α-cristobalite SiO₂(101) surface with 4.9 single silanols/nm², etch step (*O)3Ge(OH) + HF(g) + H2O(g) → (*O)3GeF + H2O(g) + H2O(g) (HF replacing OH, with H2O as the proton's relay; Ge in place of the reacting Si atom), 1.63 nm² cell / transition-state theory on HSE06-D3(BJ)//r2SCAN+rVV10 with a ωB97M-V cluster correction (remark: r2SCAN+rVV10 missed its lab check on barriers; a lower path may exist; the products lie above the transition state) / base-10 logarithm of the first-order rate constant in s⁻¹ for reaction of the adsorbed reactant at 25 °C: -0.8 / base-10 logarithm of the first-order rate constant in s⁻¹ for reaction of the adsorbed reactant at 250 °C: 4.6 / base-10 logarithm of the first-order rate constant in s⁻¹ for reaction of the adsorbed reactant at 600 °C: 7.5
AlN(0001) with three NH₂ and one NH₃ per four outermost Al atoms, one on each, C atom (bonded to 3 H and Ga; one of 3 alike) of intact adsorbed GaMe3, coverage 1.00 per nm² / HSE06 ΔSCF on r2SCAN+rVV10 geometries (remark: not checked against measurements; the slab has an unscreened polarization field) / C 1s core-level shift (CLS) referenced to C with 3 H and one Ga as bonded neighbors in the free TMGa molecule: -2.13 eV
H-covered Si(111), reaction SnCl4(g) + H* → SnCl3* + HCl(g) (exchange with a surface group; the two bonds swap partners) at a surface Si atom, 1.15 nm² cell / transition-state theory on rev-vdW-DF2//r2SCAN+rVV10 (remark: not checked against measurements; other bonds change too) / log10 of the number of barrier crossings per second per free site from the gas at 1 Torr and 400 °C: -7.2 / log10 of the number of barrier crossings per second per free site from the gas at 1 Torr and 600 °C: -5.0 / log10 of the number of barrier crossings per second per free site from the gas at 1 Torr and 800 °C: -3.6 / log10 of the number of barrier crossings per second per free site from the gas at 1 Torr and 1000 °C: -2.6 / log10 of the first-order rate constant in s⁻¹ for barrier crossing from the adsorbed state at 400 °C: 1.6 / log10 of the first-order rate constant in s⁻¹ for barrier crossing from the adsorbed state at 600 °C: 4.2
amorphous Al2O3 with 7.2 OH per nm², reaction W(CO)6 → W(CO)5* + CO at a full inhibitor layer of (dimethylamino)trimethylsilane (bound by SiMe3(NMe2) + H* → SiC3H9* + C2H7N; 2.7 per nm²), 1.11 nm² cell / r2SCAN+rVV10 (remark: one patch of a glass that a learned potential made; the slab has a lower form) / Bader charge of the reacting O atom at the transition state: -1.64 e / Bader charge of the reacting W atom at the transition state: 1.69 e / Bader charge of the reacting C atom at the transition state: 1.05 e
wurtzite AlN with 25% Sc on the cation sublattice, (0001) film at 0% biaxial strain, one quasi-random Al36Sc12N48 cell / LDA (remark: the same calculation in r2SCAN+rVV10 missed its lab check) / basal-plane high-frequency permittivity ε_∞,11, 3 ∥ c: 5.14 / high-frequency dielectric constant parallel to the c axis: 5.41
Janus MoSSe (Se-Mo-S from bottom to top) on monolayer MoSe₂ with AbA BaB stacking, sites lettered from the bottom, anions in capitals, strained to a common lattice / LDA (remark: not checked against measurements) / interlayer separation measured between the facing planes of atoms: 3.059 Å / potential step (top vacuum minus bottom vacuum): -714.3 mV / rigid-layer shear mode frequency: 22.1 cm^-1 / rigid-layer LBM frequency: 33.8 cm^-1
4H-SiC (space group P63mc), O on C's site next to interstitial O, 4H polytype, charge +2, on the C site with 4 Si at 1.88 to 1.90 Å, atom: O with 1 C at 1.46 Å and 1 Si at 1.60 Å, part of the defect / r2SCAN / QTAIM atomic charge of O in the ground state: -1.43 e
single Cu atom adsorbed on Rh(110) / PBEsol (remark: the same calculation in r2SCAN+rVV10 missed its lab check on metal adatoms) / E_ads (vs. isolated atom, negative = bound): -4.124 eV
Cl substituting for Ru at the Σ7 (321)[-111] symmetric tilt grain boundary in CsCl-type RuAl, one solute atom per 1.00 nm² / PBEsol (remark: not checked against measurements) / Rice-Wang change in work of separation per solute atom, solute at its most stable site on either fracture surface (negative if embrittling): -3.56 eV
the gas-phase dissociative electron attachment e⁻ + PGMEA → CH3OCH2CH(CH3)OCO + CH3⁻, parent molecule: 1-methoxy-2-propyl acetate / B2GP-PLYP-D3(BJ)//ωB97X-D3(BJ) (remark: not checked against measurements) / minimum energy thermochemically required for the reaction at 0 K: 3.95 eV
surface reaction SiCl₂N(C(CH₃)(NCH₃))(CH₃)(ads) → Me-amd(ads) + SiCl₂(ads) on CoSi(100) (Co/Si termination), Me-amd: N,N'-dimethylacetamidinate / rev-vdW-DF2 (remark: not checked against measurements) / reaction energy at infinite separation of the adsorbed species: 0.17 eV
first intermediate in the aqueous cleavage of the Hf-O bond of Hf(OH)3-OTi(OH)3 (a cluster model of doped or mixed HfO2) by HF2⁻, 3 further explicit waters, etchant at 1 mol/L, a path on which the metal first binds the new group; at this point: with the bond whole and a new group other than water on the metal / B3LYP-D4/C-PCM / interatomic distance r(Hf-O) for the bond to the departing group: 2.107 Å / interatomic distance between Hf and F in the new bond: 2.002 Å / angle θ between the newly formed bond and the bond to the leaving group (LG): 91 °
an O vacancy near the interface of HfO2/SiO2 on Si0.75Ge0.25(001) strained to Si, 1.2 Å into the amorphous SiO2 from interface 1, the upper (001) face of Si0.75Ge0.25 against SiO2, total charge 0, reaction: Si-Si + H2 → Si-H + H-Si / RPBE + transition-state theory with a kT/h prefactor (remark: one path at one site in one model; not checked against measurements) / order of magnitude, log10(k/s⁻¹), of the forward rate with zero-point vibrational energy correction at 125 °C: -14.3 / order of magnitude, log10(k/s⁻¹), of the forward rate with zero-point vibrational energy correction at 400 °C: -3.0 / log10 of the reverse-reaction rate per second with zero-point vibrational energy correction, 125 °C: -17.5 / log10 of the reverse-reaction rate per second with zero-point vibrational energy correction, 400 °C: -4.8
TS3 for In–As cleavage by HBr in the InAs cluster model In(OH)₂(H₂O)-AsH₂ in aqueous solution, 3 further explicit waters, etchant at 1 mol/L, its parts already together, a path on which the metal first binds the new group; at this point: In-As breaks / ωB97M-V/SMD//B3LYP-D4 / In(central)–As(leaving) Wiberg index: 0.19 / IAO partial charge of the central In: 1.38 e / IAO atomic charge on the departing As atom: 0.17 e
bare C54-TiSi2(001), Al atom (bonded to O and 2 C, and to Si and 2 Ti of the surface) of intact adsorbed AlMe2(OiPr), coverage 0.64 per nm² / r2SCAN ΔSCF on r2SCAN+rVV10 geometries (remark: not checked against measurements; the thin slab distorts; the surface is metastable, as it has a lower form; a bond of the surface opens) / core-level Al 2p3/2 binding-energy shift (relative to Al bonded to O and 2 C in gaseous AlMe2(OiPr), after adding the adsorbate-free surface's work function): -1.94 eV / initial-state part of the Al 2p3/2 shift (relative to Al bonded to O and 2 C in gaseous AlMe2(OiPr), after adding the adsorbate-free surface's work function): 1.07 eV / final-state (screening) part of the Al 2p3/2 shift (relative to Al bonded to O and 2 C in gaseous AlMe2(OiPr), after adding the adsorbate-free surface's work function): -3.01 eV
antipolar orthorhombic (Pbca) HfO2 with Zr on 50% of the cation sites, with the dopants filling adjacent cation planes in turn, normal to the polar phase's c axis, stress-free, Hf16Zr16O64 cell / HSE06 on r2SCAN+rVV10 geometries (remark: not checked against measurements) / ΔE vs. Pca2_1: -10.4 meV per formula unit